First-principles data

[rSCAN] Ag2Au in P-3m1: density of states within about 0.2 eV of the Fermi level = 0.261 states/eV per atom, mean Fermi velocity = 13.55 10⁵ m/s
[DFT (PBEsol)] Rh2Ni in P-3m1: density of states within about 0.2 eV of the Fermi level = 1.649 states/eV per atom, mean Fermi velocity = 3.387 10⁵ m/s, spin polarisation near the Fermi level = -13.58 %, largest spin moment on one atom = 0.393 μB
[HSE06 hybrid DFT] Sc2SbSe in R-3m: density of states within about 0.2 eV of the Fermi level = 0.370 states/eV per atom, mean Fermi velocity = 6.174 10⁵ m/s
[DFT (PBEsol)] HfCrIr6 in P4/mmm, fixed HfCrPt6 cell: density of states within about 0.2 eV of the Fermi level = 0.695 states/eV per atom, spin polarisation near the Fermi level = 26.94 %, largest spin moment on one atom = 1.151 μB, magnetocrystalline anisotropy (positive for an easy axis) = -0.002 meV/atom, magnetocrystalline anisotropy per volume (positive for an easy axis) = -0.022 MJ/m³, orbital moment of the most magnetic element = 0.048 μB
[r2SCAN meta-GGA] CrPd2Cu6 in C2/m: density of states within about 0.2 eV of the Fermi level = 0.396 states/eV per atom, spin polarisation near the Fermi level = 19.52 %, largest spin moment on one atom = 3.427 μB
[DFT (PBEsol)] Al3BiTe2 in I4/mmm: density of states within about 0.2 eV of the Fermi level = 0.320 states/eV per atom
[DFT-LDA] Ca2In in Cmcm (remark: doubtful): density of states within about 0.2 eV of the Fermi level = 0.776 states/eV per atom
[r2SCAN meta-GGA] CdOsCl6 in R-3: density of states within about 0.2 eV of the Fermi level = 0.457 states/eV per atom, spin polarisation near the Fermi level = -100 %, largest spin moment on one atom = 1.472 μB
[DFT (PBEsol)] L10 NbIr, -0.8% biaxial strain parallel to (100): density of states within about 0.2 eV of the Fermi level = 0.786 states/eV per atom, mean Fermi velocity = 6.349 10⁵ m/s, energy relative to the unstrained cell = 3.628 meV/atom, mean in-plane stress, positive in tension = -4.497 GPa
[r2SCAN meta-GGA] NaCl-type HgSe: density of states within about 0.2 eV of the Fermi level = 0.499 states/eV per atom, mean Fermi velocity = 6.159 10⁵ m/s, energy relative to the P63/mmc structure = 29.64 meV/atom
[SOGGA] CaAg6Ge2 in P4/mmm, +1% biaxial strain parallel to (001): density of states within about 0.2 eV of the Fermi level = 0.267 states/eV per atom, energy relative to the unstrained cell = 0.831 meV/atom, mean in-plane stress, positive in tension = 0.823 GPa
[r2SCAN meta-GGA] MnPt7 in Cmmm, -0.75% biaxial strain parallel to (001): density of states within about 0.2 eV of the Fermi level = 1.036 states/eV per atom, spin polarisation near the Fermi level = 14.46 %, largest spin moment on one atom = 3.918 μB